First-principles data

With WC, we obtain for RhGa2 (P4/mmm) (lattice fixed to that of CoGa2) a density of electronic states g(E) within roughly 0.2 eV on either side of the Fermi level of 0.396 states/eV per atom and a Fermi-surface average of v_F of 7.973 10⁵ m/s.
With LAK, we obtain for PbHgSeTe (P2/m) a density of electronic states g(E) within roughly 0.2 eV on either side of the Fermi level of 0.203 states/eV per atom.
With r2SCAN+SOC, we obtain for CrCo3 (P63/mmc) a density of electronic states g(E) within roughly 0.2 eV on either side of the Fermi level of 1.164 states/eV per atom.
With MS0, we obtain for Fr2CuCl5 (P4/mmm) a density of electronic states g(E) within roughly 0.2 eV on either side of the Fermi level of 0.334 states/eV per atom and a spin polarisation in the vicinity of the Fermi level of 66.05 %.
Calculations on Ti4AlCN2 (P-6m2) with AM05 yield a density of electronic states g(E) within roughly 0.2 eV on either side of the Fermi level of 0.431 states/eV per atom.
Calculations on Co4PdPt (Cm) (lattice fixed to that of Co4PdNi) with HSE06 yield a density of electronic states g(E) within roughly 0.2 eV on either side of the Fermi level of 0.331 states/eV per atom, a spin polarisation in the vicinity of the Fermi level of -36.34 % and a maximum site-projected spin moment of 2.112 μB.
With rev-vdW-DF2, we obtain for Ba2CoO2Cl2 (I4/mmm) a density of electronic states g(E) within roughly 0.2 eV on either side of the Fermi level of 0.434 states/eV per atom, a spin polarisation in the vicinity of the Fermi level of -81.05 % and a maximum site-projected spin moment of 2.192 μB.
Calculations on Hf4Mo (Fmmm) with vdW-DF-cx yield a density of electronic states g(E) within roughly 0.2 eV on either side of the Fermi level of 1.429 states/eV per atom.
Calculations on Nb3P4 (Immm) with optB86b-vdW yield a density of electronic states g(E) within roughly 0.2 eV on either side of the Fermi level of 0.438 states/eV per atom.
With LDA, we obtain for Al2B2N3As (P3m1) a density of electronic states g(E) within roughly 0.2 eV on either side of the Fermi level of 0.121 states/eV per atom.
With r2SCAN+SOC, we obtain for PdCoO2 delafossite (uniaxially strained by +1% along [0001]) a density of electronic states g(E) within roughly 0.2 eV on either side of the Fermi level of 0.129 states/eV per atom.
Calculations on Ta7Ir (Pm-3) with r²SCAN yield a density of electronic states g(E) within roughly 0.2 eV on either side of the Fermi level of 0.794 states/eV per atom, a G_VRH of 98.17 GPa, a modulus of elasticity (Hill average) of 257.8 GPa, a second-order elastic constant C11 of 394.5 GPa, a second-order elastic constant C12 of 147.8 GPa and a second-order elastic constant C44 of 84.22 GPa.
With LAK, we obtain for Ni3Sb (P63/mmc) (at 15 GPa) a density of electronic states g(E) within roughly 0.2 eV on either side of the Fermi level of 0.666 states/eV per atom.
With vdW-DF-cx, we obtain for In3BN2As2 (Cm) a density of electronic states g(E) within roughly 0.2 eV on either side of the Fermi level of 0.095 states/eV per atom.
Calculations on HfNbSe2Te2 (C2/m) with rev-vdW-DF2 yield a density of electronic states g(E) within roughly 0.2 eV on either side of the Fermi level of 0.496 states/eV per atom.
With HSE12s, we obtain for Sc2PdSb3 (P-4m2) (remark: doubtful) a density of electronic states g(E) within roughly 0.2 eV on either side of the Fermi level of 0.454 states/eV per atom.